First-principles data

Task: estimate the r2SCAN+rVV10 result for Ba3LaLuS6 (barium lanthanum lutetium sulfide) in R-3c, rhombohedral.
Answer: occupation n_5p per Ba atom 6.0, barium 5p band centre (filled states only, valence band top at zero) -11.81 eV, occupation n_5d per La atom 1.8, occupation n_4f per La atom 0.2, lanthanum 4f band centre (filled states only, valence band top at zero) -0.96 eV and occupation n_5d per Lu atom 2.0

Q: What does r2SCAN meta-GGA give for PbMnPa2O8 (lead manganese protactinium oxide) in Cmmm, orthorhombic?
A: The Néel point is 153 K, the molecular-field ordering temperature is 385 K, the θ_CW is 233 K, the width of the magnon spectrum is 120 meV and the spin-wave velocity v_sw (maximum) is 27 km/s.

Task: estimate the r2SCAN+rVV10 result for RuRbHCl6 in P-1, triclinic.
Answer: mean Bader charge on rubidium atoms 0.89 e, mean Bader charge on ruthenium atoms 1.42 e, mean Bader charge on hydrogen atoms 0.42 e and mean Bader charge on chlorine atoms -0.45 e

Q: What does r2SCAN+rVV10 give for the Mössbauer hyperfine parameters of 121Sb in ScZrSb2 (scandium zirconium antimonide) in R-3m, rhombohedral?
A: The Sb IS vs. InSb is 1.51 mm/s, the Sb quadrupole coupling constant is 0.24 mm/s, the principal EFG component V_zz at the Sb site is -0.55 ×10²¹ V/m² and the asymmetry parameter of the electric field gradient at Sb is 0.00.

Q: What does r2SCAN + SOC give for Cd3BeTe4 (cadmium beryllium telluride) in P-43m, cubic?
A: The r²SCAN bandgap including SOC is 1.49 eV.

Task: estimate the r2SCAN meta-GGA result for RbAsClF3 in P-1, triclinic.
Answer: formation energy -2.30 eV per atom

Q: What does r2SCAN+U shifted to the HSE06 gap give for MgFe2F6 in Pnnm?
A: The n(0) is 1.47, the high-frequency dielectric constant is 2.15, the refractive index at 589 nm is 1.48, the long-wavelength birefringence is 0.023, the optical birefringence at 589 nm is 0.024 and the V-number is 72.

Q: What does r2SCAN+rVV10 give for Tl3Cr2PuSe6 (thallium chromium plutonium selenide) in C2/m, monoclinic?
A: The formation energy is -0.91 eV per atom.

Task: estimate the r2SCAN meta-GGA result for CaCo2B2 (calcium cobalt boride) in Fddd, orthorhombic.
Answer: g(E_F) 0.20 per eV per atom

Q: What does r2SCAN meta-GGA give for the Ti-Pd-Pt compound TiPd2Pt3 in Cmmm, orthorhombic?
A: The perceptual lightness L* is 85, the CIELAB a* is 1, the color parameter b* is 0.00 and the metric chroma C*_ab is 1.

Task: estimate the r2SCAN meta-GGA result for the W-Mn-Ir compound WMnIr2 in P4/mmm, tetragonal.
Answer: volume-normalised absorption cross-section of a small spherical particle in water over 400–700 nm 6.8 μm²/μm³ and volume-normalised absorption cross-section of a small spherical particle in water over 700–1350 nm 3.5 μm²/μm³

Task: estimate the r2SCAN meta-GGA result for Na3AuO3 in P42/mnm.
Answer: E above hull 0.0 meV/atom, cohesive energy E_c 3.37 eV per atom, calculated density 5.28 g/cc and ΔH_f (incl. SOC) -1.221 eV per atom
Experimentally, it has a density of 5.2 g/cm³.

Q: What does r2SCAN meta-GGA give for the Cr-Ni-Pt compound Cr2NiPt5 in Pbam, orthorhombic?
A: The Cr spin moment magnitude (with SOC) is 3.04 μB, the Ni spin moment magnitude (with SOC) is 0.94 μB, the Pt spin moment magnitude (with SOC) is 0.15 μB and the net spin magnetisation including spin-orbit coupling is 4.74 μB per formula unit.

Q: What does r2SCAN meta-GGA give for ZnRb2Cl2F2 in I4/mmm, tetragonal?
A: The size of the Zn NMR quadrupolar coupling C_Q is 16.5 MHz, the maximum zinc nuclear quadrupole resonance (NQR) frequency is 4.96 MHz, the principal EFG component V_zz at the Cl site is 10.5 ×10²¹ V/m², the asymmetry parameter of the electric field gradient at Cl is 0.00, the size of the Cl NMR quadrupolar coupling C_Q is 20.7 MHz and the maximum chlorine nuclear quadrupole resonance (NQR) frequency is 10.4 MHz.

Task: estimate the r2SCAN meta-GGA result for Ca4Sb6O19 in I23, cubic.
Answer: bandgap pressure coefficient α_P 56.8 meV/GPa, calculated bandgap volume deformation potential α_V -6.29 eV, calculated rate of change of the minimum vertical gap with the natural logarithm of volume -6.29 eV and B 111 GPa

Task: estimate the r2SCAN meta-GGA result for the Ba-In compound BaIn in Cmmm, orthorhombic.
Answer: occupation n_5p per Ba atom 6.0, barium 5p band centre (filled states only, Fermi level at zero) -14.09 eV, occupation n_5s per In atom 1.6, indium 5s band centre (filled states only, Fermi level at zero) -4.97 eV, occupation n_5p per In atom 2.7 and indium 5p band centre (filled states only, Fermi level at zero) -1.13 eV